La₂PtCu₅ in Cmcm, orthorhombic
functional: r2SCAN
plasma frequency ωp: 3.45 eV
root-mean-square Fermi velocity: 4.09 ×10⁵ m/s
product of resistivity and mean free path: 18.1 ×10⁻¹⁶ Ω m²
lowest Drude plasma frequency: 2.34 eV
largest principal plasma frequency: 3.95 eV
ρλ product along the best axis: 14.5 ×10⁻¹⁶ Ω m²

Ca3Ni2Sn3 in C2/m
functional: r2SCAN
plasma frequency ωp: 3.65 eV
root-mean-square Fermi velocity: 4.60 ×10⁵ m/s
product of resistivity and mean free path: 18.7 ×10⁻¹⁶ Ω m²
lowest Drude plasma frequency: 2.74 eV
largest principal plasma frequency: 4.15 eV
ρλ product along the best axis: 15.3 ×10⁻¹⁶ Ω m²

Ca₂Ni₃GaAs₄ in P4̄m2, tetragonal
functional: r2SCAN
plasma frequency ωp: 3.16 eV
root-mean-square Fermi velocity: 3.80 ×10⁵ m/s
product of resistivity and mean free path: 20.7 ×10⁻¹⁶ Ω m²
lowest Drude plasma frequency: 2.00 eV
largest principal plasma frequency: 3.60 eV
ρλ product along the best axis: 16.5 ×10⁻¹⁶ Ω m²

MgIrGa in I2₁2₁2₁, orthorhombic
functional: r2SCAN
plasma frequency ωp: 3.79 eV
root-mean-square Fermi velocity: 5.72 ×10⁵ m/s
product of resistivity and mean free path: 21.6 ×10⁻¹⁶ Ω m²
lowest Drude plasma frequency: 2.95 eV
largest principal plasma frequency: 4.46 eV
ρλ product along the best axis: 15.6 ×10⁻¹⁶ Ω m²

HoPd₂Ge₂ in I4/mmm, tetragonal
functional: r2SCAN
plasma frequency ωp: 5.57 eV
root-mean-square Fermi velocity: 6.93 ×10⁵ m/s
product of resistivity and mean free path: 11.4 ×10⁻¹⁶ Ω m²
lowest Drude plasma frequency: 4.66 eV
largest principal plasma frequency: 7.05 eV
ρλ product along the best axis: 7.64 ×10⁻¹⁶ Ω m²

YZrAl₄ in F4̄3m, cubic
functional: r2SCAN
plasma frequency ωp: 2.74 eV
root-mean-square Fermi velocity: 4.25 ×10⁵ m/s
product of resistivity and mean free path: 28.0 ×10⁻¹⁶ Ω m²

BaNi2SbAs in I4mm
functional: r2SCAN
plasma frequency ωp: 4.23 eV
root-mean-square Fermi velocity: 4.69 ×10⁵ m/s
product of resistivity and mean free path: 13.3 ×10⁻¹⁶ Ω m²
lowest Drude plasma frequency: 2.47 eV
largest principal plasma frequency: 4.88 eV
ρλ product along the best axis: 10.2 ×10⁻¹⁶ Ω m²

Ho₆CoBi₂ in P6̄2m, hexagonal
functional: r2SCAN+rVV10
plasma frequency ωp: 1.85 eV
root-mean-square Fermi velocity: 2.51 ×10⁵ m/s
product of resistivity and mean free path: 40.7 ×10⁻¹⁶ Ω m²
lowest Drude plasma frequency: 1.39 eV
largest principal plasma frequency: 2.54 eV
ρλ product along the best axis: 23.8 ×10⁻¹⁶ Ω m²

Y₂AuIn₈ in P4/mmm, tetragonal
functional: r2SCAN
plasma frequency ωp: 4.69 eV
root-mean-square Fermi velocity: 7.50 ×10⁵ m/s
product of resistivity and mean free path: 17.9 ×10⁻¹⁶ Ω m²
lowest Drude plasma frequency: 3.65 eV
largest principal plasma frequency: 5.13 eV
ρλ product along the best axis: 15.6 ×10⁻¹⁶ Ω m²

Zr₂Fe in Pnma, orthorhombic
functional: r2SCAN
plasma frequency ωp: 2.26 eV
root-mean-square Fermi velocity: 2.05 ×10⁵ m/s
product of resistivity and mean free path: 21.3 ×10⁻¹⁶ Ω m²
lowest Drude plasma frequency: 1.68 eV
largest principal plasma frequency: 2.52 eV
ρλ product along the best axis: 16.4 ×10⁻¹⁶ Ω m²

Y4MgCu3 in Pmmm
functional: r2SCAN
plasma frequency ωp: 3.53 eV
root-mean-square Fermi velocity: 4.08 ×10⁵ m/s
product of resistivity and mean free path: 17.6 ×10⁻¹⁶ Ω m²
lowest Drude plasma frequency: 3.15 eV
largest principal plasma frequency: 4.11 eV
ρλ product along the best axis: 13.1 ×10⁻¹⁶ Ω m²

Ti2SbS in R3m
functional: r2SCAN
plasma frequency ωp: 4.05 eV
root-mean-square Fermi velocity: 4.12 ×10⁵ m/s
product of resistivity and mean free path: 13.1 ×10⁻¹⁶ Ω m²
lowest Drude plasma frequency: 4.00 eV
largest principal plasma frequency: 4.13 eV
ρλ product along the best axis: 12.8 ×10⁻¹⁶ Ω m²

La₄Ag₃Ga in P4/mmm, tetragonal
functional: r2SCAN
plasma frequency ωp: 3.41 eV
root-mean-square Fermi velocity: 4.25 ×10⁵ m/s
product of resistivity and mean free path: 19.8 ×10⁻¹⁶ Ω m²
lowest Drude plasma frequency: 2.48 eV
largest principal plasma frequency: 3.80 eV
ρλ product along the best axis: 16.5 ×10⁻¹⁶ Ω m²

Sr₂CaIr in Pnma, orthorhombic
functional: r2SCAN
plasma frequency ωp: 2.16 eV
root-mean-square Fermi velocity: 3.63 ×10⁵ m/s
product of resistivity and mean free path: 40.1 ×10⁻¹⁶ Ω m²
lowest Drude plasma frequency: 2.08 eV
largest principal plasma frequency: 2.30 eV
ρλ product along the best axis: 37.1 ×10⁻¹⁶ Ω m²

Y₆ZnS₅ in C2/m, monoclinic
functional: r2SCAN
plasma frequency ωp: 3.30 eV
root-mean-square Fermi velocity: 5.40 ×10⁵ m/s
product of resistivity and mean free path: 25.1 ×10⁻¹⁶ Ω m²
lowest Drude plasma frequency: 3.22 eV
largest principal plasma frequency: 3.39 eV
ρλ product along the best axis: 23.9 ×10⁻¹⁶ Ω m²

HfTi2Rh5 in Pbam
functional: r2SCAN
plasma frequency ωp: 2.91 eV
root-mean-square Fermi velocity: 3.26 ×10⁵ m/s
product of resistivity and mean free path: 21.3 ×10⁻¹⁶ Ω m²
lowest Drude plasma frequency: 2.79 eV
largest principal plasma frequency: 3.09 eV
ρλ product along the best axis: 17.9 ×10⁻¹⁶ Ω m²

Hf₃AuC₂ in P6₃/mmc, hexagonal
functional: r2SCAN
plasma frequency ωp: 3.84 eV
root-mean-square Fermi velocity: 3.72 ×10⁵ m/s
product of resistivity and mean free path: 14.0 ×10⁻¹⁶ Ω m²
lowest Drude plasma frequency: 3.38 eV
largest principal plasma frequency: 4.06 eV
ρλ product along the best axis: 13.0 ×10⁻¹⁶ Ω m²

MgCu2-type SrAl₂
functional: r2SCAN
plasma frequency ωp: 5.39 eV
root-mean-square Fermi velocity: 7.76 ×10⁵ m/s
product of resistivity and mean free path: 13.4 ×10⁻¹⁶ Ω m²

Ti3Ru2 in P4/mmm
functional: r2SCAN
plasma frequency ωp: 3.46 eV
root-mean-square Fermi velocity: 3.25 ×10⁵ m/s
product of resistivity and mean free path: 16.4 ×10⁻¹⁶ Ω m²
lowest Drude plasma frequency: 2.63 eV
largest principal plasma frequency: 3.80 eV
ρλ product along the best axis: 13.6 ×10⁻¹⁶ Ω m²

Cr₅Rh in Cmmm, orthorhombic
functional: r2SCAN
plasma frequency ωp: 3.46 eV
root-mean-square Fermi velocity: 3.32 ×10⁵ m/s
product of resistivity and mean free path: 15.7 ×10⁻¹⁶ Ω m²
lowest Drude plasma frequency: 3.05 eV
largest principal plasma frequency: 3.74 eV
ρλ product along the best axis: 13.6 ×10⁻¹⁶ Ω m²

Y2MnRu3 in P63/mmc
functional: r2SCAN
plasma frequency ωp: 3.41 eV
root-mean-square Fermi velocity: 3.27 ×10⁵ m/s
product of resistivity and mean free path: 15.8 ×10⁻¹⁶ Ω m²
lowest Drude plasma frequency: 2.10 eV
largest principal plasma frequency: 3.91 eV
ρλ product along the best axis: 12.6 ×10⁻¹⁶ Ω m²

Pt2AgAu9 in P4/mmm
functional: r2SCAN
plasma frequency ωp: 6.43 eV
root-mean-square Fermi velocity: 8.79 ×10⁵ m/s
product of resistivity and mean free path: 11.6 ×10⁻¹⁶ Ω m²
lowest Drude plasma frequency: 6.34 eV
largest principal plasma frequency: 6.62 eV
ρλ product along the best axis: 10.6 ×10⁻¹⁶ Ω m²

diyttrium carbide in P3̄m1, trigonal
functional: r2SCAN+rVV10
plasma frequency ωp: 1.47 eV
root-mean-square Fermi velocity: 1.78 ×10⁵ m/s
product of resistivity and mean free path: 44.1 ×10⁻¹⁶ Ω m²
lowest Drude plasma frequency: 1.22 eV
largest principal plasma frequency: 1.58 eV
ρλ product along the best axis: 38.2 ×10⁻¹⁶ Ω m²

BaIrAuGa2 in P4/mmm
functional: r2SCAN
plasma frequency ωp: 2.83 eV
root-mean-square Fermi velocity: 4.84 ×10⁵ m/s
product of resistivity and mean free path: 36.9 ×10⁻¹⁶ Ω m²
lowest Drude plasma frequency: 2.12 eV
largest principal plasma frequency: 3.13 eV
ρλ product along the best axis: 32.1 ×10⁻¹⁶ Ω m²